Calculated properties

compound  case  theory  remark  log10 of the pre-exponential factor for the reaction from the adsorbed state in s⁻¹ at 250 °C  log k (base 10, k in s⁻¹) for the surface reaction from the adsorbed state at 250 °C
bare W(110)  reaction Hf(NMe2)4 → Hf(NMe2)3* + NMe2* (Hf(NMe2)4 = tetrakis(dimethylamido)hafnium) at a full inhibitor layer of butyltrihydroxysilane (bound by Si(nBu)(OH)3 → SiC4H11O3* + ½ H2; 5.4 per nm²), 1.48 nm² cell, gas at 10 Pa  transition-state theory on r2SCAN+rVV10  not checked against measurements; a surface atom is drawn up, over an unknown barrier; from a constrained structure, not a true saddle; its electronic state is in doubt; with estimated vibrations  8.2  -114.6